First-principles data

Q: What does r2SCAN give for CaInI3 (space group Cmcm, orthorhombic)?
A: The mean electronic dielectric constant ε∞ is 4.581 and the direction-averaged n(0) is 2.140.

Task: estimate the TASK result for Pb2Sn2HgS5 (space group Cm) (+1.5% biaxial strain in the (010) plane).
Answer: theoretical lowest direct bandgap 1.410 eV